Computed values

| formula | system | functional | Hirshfeld charge on the Cu in the first product [e] | H-H distance (new bond in the second product) [Å] | H-H Mayer bond order (new bond in the second product) |
|---|---|---|---|---|---|
| gas-phase abstraction Cu(P(CH3)3)(acac) + H → Cu(CH3C(O)CHC(CH2)O)(P(CH3)3) + H2 | acac: acetylacetonate | ωB97X-D3(BJ) | 0.28 | 0.76 | 1.00 |